Calculations on MnZn₂H₅ [Imm2, orthorhombic] with r²SCAN shifted to the HSE06 gap yield a refractive index at long wavelengths of 2.36, an electronic permittivity of 5.58, a refractive index at 589 nm of 2.45, a birefringence at long wavelengths of 0.017, a birefringence at 589 nm of 0.026 and an onset of direct absorption at 1 per μm of 2.93 eV. Calculations on La₇RuCl₁₂ [R-3, rhombohedral] with r²SCAN+rVV10 shifted to the HSE06 gap yield a refractive index at long wavelengths of 3.40, an electronic permittivity of 11.6, a refractive index at 589 nm of 1.75, a birefringence at long wavelengths of 1.697, a birefringence at 589 nm of 0.106 and an onset of direct absorption at 1 per μm of 0.41 eV. Calculations on K₂CaCuBr₅ [Cmc2₁, orthorhombic] with r²SCAN+rVV10 shifted to the HSE06 gap yield a refractive index at long wavelengths of 1.77, an electronic permittivity of 3.13, a refractive index at 589 nm of 1.80, a birefringence at long wavelengths of 0.024, a birefringence at 589 nm of 0.030 and a Abbe number of 32. Calculations on ordered Mg₀.₇₅Zn₀.₂₅S [P-43m, cubic] with r²SCAN shifted to the HSE06 gap yield a refractive index at long wavelengths of 2.04, an electronic permittivity of 4.16, a refractive index at 589 nm of 2.10, a Abbe number of 23, an onset of direct absorption at 1 per μm of 4.12 eV and a calculated onset above band gap of 0.02 eV. Calculations on Ra₂SrPuO₆ [P2₁/c, monoclinic] with r²SCAN shifted to the HSE06 gap yield a refractive index at long wavelengths of 1.99, an electronic permittivity of 3.95, a refractive index at 589 nm of 2.03, a birefringence at long wavelengths of 0.021, a birefringence at 589 nm of 0.030 and a Abbe number of 27. With r²SCAN shifted to the HSE06 gap, we obtain for Li3Np2PuSe6 [C2/m] a refractive index at long wavelengths of 2.66, an electronic permittivity of 7.05, a refractive index at 589 nm of 2.78, a birefringence at long wavelengths of 0.458, a birefringence at 589 nm of 0.508 and an onset of direct absorption at 1 per μm of 1.70 eV. Calculations on Ba₄Mn₃O₇(BO₃) [Amm2, orthorhombic] with r²SCAN+U shifted to the HSE06 gap yield a refractive index at long wavelengths of 2.07, an electronic permittivity of 4.27, a refractive index at 589 nm of 2.16, a birefringence at long wavelengths of 0.053, a birefringence at 589 nm of 0.055 and an onset of direct absorption at 1 per μm of 2.89 eV. With r²SCAN shifted to the HSE06 gap, we obtain for Rb3PdF6 [P21/c] a refractive index at long wavelengths of 1.53, an electronic permittivity of 2.35, a refractive index at 589 nm of 1.55, a birefringence at long wavelengths of 0.010, a birefringence at 589 nm of 0.003 and a Abbe number of 33.